{"formula": "hexagonal La2O3", "sg": "P-3m1", "case": "Ge on La's site next to N on O's site, charge +3, spin 1/2, on the O site with 4 La at a mean 2.39 Å, about C1 symmetry, nucleus: La with 7 O at 2.39 to 2.75 Å, 5.37 Å from the atom with the most spin", "xc": "HSE06", "remark": "the isotropic part lacks core polarization", "¹³⁹La isotropic hyperfine coupling constant [MHz]": 5.78, "axial component T of the ¹³⁹La A-tensor (A∥ = a_iso + 2T) [MHz]": 1.57}